1. V3Au5 (Amm2): PET-OMat-S (machine-learned potential) (remark: without LO-TO splitting) highest Γ-point phonon frequency 203 1/cm
2. CdZnPb2As4 (#82), at the lattice parameters of CdZnPb2Sb4: DFT-PBEsol (remark: without LO-TO splitting) highest Γ-point phonon frequency 146 1/cm
3. chromium phosphide (CrP) (#63): hybrid DFT (HSE06) computed band gap 0.00 eV
4. CuGe2Te3 (#44): DFT-PBEsol crystallographic density D_x 6.913 g/cm3, ⟨d_NN⟩ 2.693 Å, a 3.976 Å, unit-cell parameter b 11.98 Å, lattice parameter c 5.964 Å, mean distance between the copper site and the 6 closest atoms 2.805 Å
5. Hg2Mg4SeTe5 (P3m1), +1.6% uniaxial strain along [11-20], other dimensions held: PET-OMat-S (machine-learned potential) (remark: without LO-TO splitting) highest Γ-point phonon frequency 280 1/cm
6. CsRbTe2 (#26), +1% isotropic strain within the (001) plane: DFT (LDA) V/N 38.9 A^3/atom
7. Al4NP2Sb (P-4m2), -1.6% biaxial strain in the (110) plane: hybrid DFT (HSE06) min. optical phonon freq. at Γ (imag. as negative) 65.06 1/cm
8. ZrTiCuIn (P4mm): MACE-MPA-0 (machine-learned potential) min. optical phonon freq. at Γ (imag. as negative) 95.21 1/cm